## MgGeBi2 in P4/mmm, on the lattice of MgSnBi2
DFT (r2SCAN) results
remark: doubtful
D(E) averaged from about 0.2 eV below to about 0.2 eV above E_F: 0.499 states/eV per atom
average v_F: 9.231 10⁵ m/s

## Al5FeRe4 in P4/mmm
MN15-L results
D(E) averaged from about 0.2 eV below to about 0.2 eV above E_F: 0.975 states/eV per atom

## GaPd6Ba2As in R-3m, -1% uniaxial strain along [0001]
DFT-PBEsol results
remark: doubtful: the average over energy may be far from the value at the Fermi level itself, and can even change the other way
D(E) averaged from about 0.2 eV below to about 0.2 eV above E_F: 0.315 states/eV per atom

## WSiC2 in P6_3mc
DFT-PBEsol results
D(E) averaged from about 0.2 eV below to about 0.2 eV above E_F: 0.454 states/eV per atom